Simulation summary

| Compound | Space group | Functional | Result | experiment |
|---|---|---|---|---|
| Al2SnS4 | No. 97 | r2SCAN | crystallographic density Dx 3.15 g/cm³; energy relative to competing phases 58 meV atom⁻¹; cohesive energy Ec 4.17 eV/atom | - |
| Gd(CN2)F | No. 63 | r2SCAN | crystallographic density Dx 5.96 g/cm³; energy relative to competing phases 9 meV atom⁻¹; cohesive energy Ec 6.24 eV/atom | - |
| Sc2Ru6C | No. 225 | LDA | crystallographic density Dx 9.78 g/cm³; N(EF) 1.41 per eV per atom | - |
| anatase TiO2 | I41/amd | r2SCAN | crystallographic density Dx 3.88 g/cm³; cohesive energy Ec 6.78 eV/atom | density = 3.87 g/cm³ (anatase), cohesive energy = 6.5625 eV per atom (anatase, 0 K) |
| Na2PtAsP | Cmcm | PBE | crystallographic density Dx 5.28 g/cm³; energy relative to competing phases 117 meV atom⁻¹; cohesive energy Ec 3.23 eV/atom; N(EF) 0.41 per eV per atom | - |
| CsNa2Au3Bi2 | No. 166 | r2SCAN+rVV10 | crystallographic density Dx 8.46 g/cm³; energy relative to competing phases 21 meV atom⁻¹; cohesive energy Ec 2.80 eV/atom | - |
| AgMgAlO3 | R3m | r2SCAN | crystallographic density Dx 5.32 g/cm³; cohesive energy Ec 5.12 eV/atom | - |
| ThAgSbO | No. 129 | r2SCAN | crystallographic density Dx 9.65 g/cm³; energy relative to competing phases 24 meV atom⁻¹; cohesive energy Ec 5.45 eV/atom | - |
| Ca(ClO2)2 | No. 2 | r2SCAN+rVV10 | crystallographic density Dx 2.93 g/cm³; energy relative to competing phases 293 meV atom⁻¹; cohesive energy Ec 3.27 eV/atom | Ca(ClO2)2 (phase not stated): density = 2.71 g/cm³ (298 K) |
| ε1-Cu3Ge | - | r2SCAN | crystallographic density Dx 8.84 g/cm³; energy relative to competing phases 15 meV atom⁻¹; cohesive energy Ec 3.88 eV/atom; N(EF) 0.26 per eV per atom | - |
| KAsF6 | No. 216 | r2SCAN | crystallographic density Dx 2.79 g/cm³; energy relative to competing phases 30 meV atom⁻¹; cohesive energy Ec 3.74 eV/atom | - |
| CaAl4 | I4/mmm | r2SCAN | crystallographic density Dx 2.34 g/cm³; energy relative to competing phases 1 meV atom⁻¹; cohesive energy Ec 3.51 eV/atom; N(EF) 0.28 per eV per atom | CaAl4 (phase not stated): density = 2.33 g/cm³ (X-ray density) |
| LiNpO4 | No. 166 | r2SCAN | crystallographic density Dx 7.25 g/cm³; cohesive energy Ec 5.35 eV/atom | - |
| HgAlF4 | No. 2 | r2SCAN | crystallographic density Dx 5.63 g/cm³; energy relative to competing phases 33 meV atom⁻¹; cohesive energy Ec 4.26 eV/atom | - |
| Y2ZnSi3 | No. 187 | PBEsol | crystallographic density Dx 4.90 g/cm³; N(EF) 0.15 per eV per atom | - |
| SrBi7 | No. 221 | r2SCAN | crystallographic density Dx 9.00 g/cm³; energy relative to competing phases 184 meV atom⁻¹; cohesive energy Ec 2.30 eV/atom; N(EF) 1.09 per eV per atom | - |
| LaY4Pd3 | P4/mmm | r2SCAN | crystallographic density Dx 6.75 g/cm³; energy relative to competing phases 52 meV atom⁻¹; cohesive energy Ec 4.73 eV/atom; N(EF) 0.75 per eV per atom | - |
| rhombohedral ZnIn2S4 | - | optB86b-vdW | crystallographic density Dx 4.36 g/cm³; energy relative to competing phases 64 meV atom⁻¹ | density = 4.42 g/cm³ ((III)a layered polytype) |
| BeGaAlSe4 | No. 82 | r2SCAN | crystallographic density Dx 4.46 g/cm³; energy relative to competing phases 3 meV atom⁻¹; cohesive energy Ec 3.79 eV/atom | - |
| La2RuON2 | No. 44 | PBE | crystallographic density Dx 7.63 g/cm³; energy relative to competing phases 5 meV atom⁻¹; cohesive energy Ec 6.33 eV/atom; N(EF) 0.25 per eV per atom | - |
| Cs2Ca2O3 | No. 14 | r2SCAN+rVV10 | crystallographic density Dx 4.32 g/cm³; energy relative to competing phases 105 meV atom⁻¹; cohesive energy Ec 4.36 eV/atom | - |
| K3Pd2As4 | No. 38 | r2SCAN+rVV10 | crystallographic density Dx 3.80 g/cm³; energy relative to competing phases 119 meV atom⁻¹; cohesive energy Ec 3.11 eV/atom; N(EF) 0.54 per eV per atom | - |
| Sr3Mg | No. 221 | r2SCAN | crystallographic density Dx 2.60 g/cm³; cohesive energy Ec 1.72 eV/atom; N(EF) 1.56 per eV per atom | - |
| NaSnI3 | No. 44 | r2SCAN+rVV10 | crystallographic density Dx 4.54 g/cm³; cohesive energy Ec 2.67 eV/atom | - |
| Hf2NiIr5 | P4/mmm | r2SCAN | crystallographic density Dx 19.14 g/cm³; cohesive energy Ec 7.41 eV/atom; N(EF) 0.602 per eV per atom | - |
| VMoO5(OH) | No. 8 | r2SCAN | crystallographic density Dx 3.54 g/cm³; energy relative to competing phases 37 meV atom⁻¹; cohesive energy Ec 5.32 eV/atom | - |
| CsYTe2 | No. 166 | r2SCAN+rVV10 | crystallographic density Dx 5.08 g/cm³; energy relative to competing phases 10 meV atom⁻¹; cohesive energy Ec 4.20 eV/atom | - |
| Cu4CdIn | F-43m | r2SCAN | crystallographic density Dx 9.20 g/cm³; energy relative to competing phases 6 meV atom⁻¹; cohesive energy Ec 3.19 eV/atom; N(EF) 0.39 per eV per atom | - |
| Ta2MoH2 | No. 5 | r2SCAN | crystallographic density Dx 13.48 g/cm³; cohesive energy Ec 5.37 eV/atom; N(EF) 0.29 per eV per atom | - |
| DyTl | No. 221 | r2SCAN | crystallographic density Dx 11.39 g/cm³; energy relative to competing phases 21 meV atom⁻¹; N(EF) 0.68 per eV per atom | - |
| LaAg(IO3)4 | No. 9 | r2SCAN+D4 | crystallographic density Dx 5.44 g/cm³; energy relative to competing phases 2 meV atom⁻¹ | - |
| Li5NiN2 | No. 10 | r2SCAN | crystallographic density Dx 2.43 g/cm³; cohesive energy Ec 3.18 eV/atom; N(EF) 0.10 per eV per atom | - |